First-principles data

phonons at Γ and the response to a field (r2SCAN+rVV10) predicts that SnAs2 in Pbam (temperature: 900, bands: hse06, carriers: electrons, doping: 19) has a static permittivity, as AMSET was given it of 15.9 and a polar phonon's effective energy of 20 meV.
phonons at Γ and the response to a field (r2SCAN) gives CdSnO3 in Pnma (temperature: 300, bands: hse06, carriers: electrons, doping: 19) a static permittivity, as AMSET was given it of 25.5 and a polar phonon's effective energy of 46 meV.
phonons at Γ and the response to a field (r2SCAN) gives AgScTe2 in C2/m a static permittivity, as AMSET was given it of 18.0 and a polar phonon's effective energy of 25 meV.
phonons at Γ and the response to a field (r2SCAN+rVV10) predicts that SnGeO3 in R-3 (temperature: 300, carriers: holes, doping: 19) has a static permittivity, as AMSET was given it of 9.8 and a polar phonon's effective energy of 63 meV.
phonons at Γ and the response to a field (r2SCAN) predicts that NaLi2BaYCd2Sb4 in P21/m (temperature: 600, bands: hse06, carriers: electrons, doping: 19) has a static permittivity, as AMSET was given it of 23.8 and a polar phonon's effective energy of 19 meV.
phonons at Γ and the response to a field (r2SCAN) gives Ag2MgGeTe4 in I-4 (temperature: 900, bands: hse06, carriers: holes, doping: 19) a static permittivity, as AMSET was given it of 11.8 and a polar phonon's effective energy of 21 meV.
phonons at Γ and the response to a field (r2SCAN) gives SrPt4As6 in C2/c a static permittivity, as AMSET was given it of 25.7 and a polar phonon's effective energy of 18 meV.
phonons at Γ and the response to a field (r2SCAN+rVV10) gives LiZr2Ir2CuSn2 in R3m (temperature: 600, bands: hse06, carriers: holes, doping: 19) a static permittivity, as AMSET was given it of 37.3 and a polar phonon's effective energy of 18 meV.
phonons at Γ and the response to a field (r2SCAN) predicts that Na2ZnSn4Ge in Cc (temperature: 600, bands: hse06, carriers: holes, doping: 19) has a static permittivity, as AMSET was given it of 25.9 and a polar phonon's effective energy of 12 meV.
phonons at Γ and the response to a field (r2SCAN) gives ordered Hg0.5Zn0.5Te in I-42d (temperature: 600, bands: hse06, carriers: holes, doping: 19) a static permittivity, as AMSET was given it of 16.3 and a polar phonon's effective energy of 14 meV.
phonons at Γ and the response to a field (r2SCAN) gives Zr10Co9CuSn2Bi8 in P-4 (temperature: 900, bands: hse06, carriers: electrons, doping: 19) a static permittivity, as AMSET was given it of 28.6 and a polar phonon's effective energy of 32 meV.
phonons at Γ and the response to a field (r2SCAN) gives NaInSb3As in Pnma (temperature: 600, bands: hse06, carriers: electrons, doping: 19) a static permittivity, as AMSET was given it of 17.8 and a polar phonon's effective energy of 13 meV.
phonons at Γ and the response to a field (r2SCAN) predicts that K4CdGa12Sb6P4 in I-43m (temperature: 900, bands: hse06, carriers: electrons, doping: 19) has a static permittivity, as AMSET was given it of 18.3 and a polar phonon's effective energy of 17 meV.
phonons at Γ and the response to a field (r2SCAN) gives ordered BeSnAs0.5P1.5 in C2 a static permittivity, as AMSET was given it of 12.1 and a polar phonon's effective energy of 36 meV.
phonons at Γ and the response to a field (r2SCAN+rVV10) gives Sr3LaBi3 in P213 (temperature: 600, carriers: electrons, doping: 19) a static permittivity, as AMSET was given it of 23.6 and a polar phonon's effective energy of 15 meV.
phonons at Γ and the response to a field (r2SCAN) predicts that ordered In0.05Ga0.9Al0.05N in Pmm2 (temperature: 300, bands: hse06, carriers: holes, doping: 19) has a static permittivity, as AMSET was given it of 10.0 and a polar phonon's effective energy of 89 meV.
phonons at Γ and the response to a field (r2SCAN) predicts that Ca3Hg3Sb4 in I-43d (temperature: 300, bands: hse06, carriers: electrons, doping: 19) has a static permittivity, as AMSET was given it of 47.9 and a polar phonon's effective energy of 10 meV.
phonons at Γ and the response to a field (r2SCAN+rVV10) gives HgZn3Sb8 in P21 (temperature: 600, bands: hse06, carriers: electrons, doping: 19) a static permittivity, as AMSET was given it of 15.1 and a polar phonon's effective energy of 11 meV.
phonons at Γ and the response to a field (r2SCAN) gives lead orthoarsenate in P21/c (temperature: 900, bands: hse06, carriers: electrons, doping: 19) a static permittivity, as AMSET was given it of 29.7 and a polar phonon's effective energy of 33 meV.
phonons at Γ and the response to a field (r2SCAN) gives ordered Cd0.5Zn0.5O in P3m1 a static permittivity, as AMSET was given it of 11.4 and a polar phonon's effective energy of 59 meV.
phonons at Γ and the response to a field (r2SCAN) predicts that KSrBiTeO6 in P-1 (temperature: 300, bands: hse06, carriers: holes, doping: 19) has a static permittivity, as AMSET was given it of 25.3 and a polar phonon's effective energy of 50 meV.
phonons at Γ and the response to a field (r2SCAN+rVV10) gives ordered GeSe0.5S0.5 in Pmc21 (temperature: 600, carriers: holes, doping: 19) a static permittivity, as AMSET was given it of 19.4 and a polar phonon's effective energy of 28 meV.
phonons at Γ and the response to a field (r2SCAN) gives ZrIBr in R3m (temperature: 900, bands: hse06, carriers: holes, doping: 19) a static permittivity, as AMSET was given it of 10.2 and a polar phonon's effective energy of 25 meV.
phonons at Γ and the response to a field (r2SCAN+rVV10) gives CaPb3Te4 in Pm-3m (temperature: 600, bands: hse06, carriers: holes, doping: 19) a static permittivity, as AMSET was given it of 126.3 and a polar phonon's effective energy of 14 meV.
phonons at Γ and the response to a field (r2SCAN) predicts that ZnSiAsP in I212121 has a static permittivity, as AMSET was given it of 11.9 and a polar phonon's effective energy of 42 meV.
phonons at Γ and the response to a field (r2SCAN+U) predicts that Au4WO5 in I4 (temperature: 600, bands: hse06, carriers: holes, doping: 19) has a static permittivity, as AMSET was given it of 12.3 and a polar phonon's effective energy of 58 meV.
phonons at Γ and the response to a field (r2SCAN) gives AgCu2TaTe4 in P-42m (temperature: 600, bands: hse06, carriers: electrons, doping: 19) a static permittivity, as AMSET was given it of 8.1 and a polar phonon's effective energy of 15 meV.
phonons at Γ and the response to a field (r2SCAN+rVV10) predicts that CdAlBiTe in R3m (temperature: 600, bands: hse06, carriers: holes, doping: 19) has a static permittivity, as AMSET was given it of 13.9 and a polar phonon's effective energy of 23 meV.
phonons at Γ and the response to a field (r2SCAN+rVV10) predicts that ordered NaIn0.5Al0.5Ge2 in Cc (temperature: 900, bands: hse06, carriers: electrons, doping: 19) has a static permittivity, as AMSET was given it of 23.9 and a polar phonon's effective energy of 11 meV.
phonons at Γ and the response to a field (r2SCAN+rVV10) predicts that Sc2TeS2 in Immm (temperature: 300, bands: hse06, carriers: electrons, doping: 19) has a static permittivity, as AMSET was given it of 19.2 and a polar phonon's effective energy of 38 meV.
phonons at Γ and the response to a field (r2SCAN+rVV10) predicts that In4S3 in Cmc21 (temperature: 600, bands: hse06, carriers: holes, doping: 19) has a static permittivity, as AMSET was given it of 23.4 and a polar phonon's effective energy of 23 meV.
phonons at Γ and the response to a field (r2SCAN+rVV10) gives hexagonal antiperovskite Ba3BiN a static permittivity, as AMSET was given it of 32.0 and a polar phonon's effective energy of 22 meV.